Crystal & Symmetry & Method & Mean Ta-site bond distance (CN = 12) [angstrom] \\
\hline
TiTaAl₆ & C2/m & DFT (r2SCAN) & 2.819 \\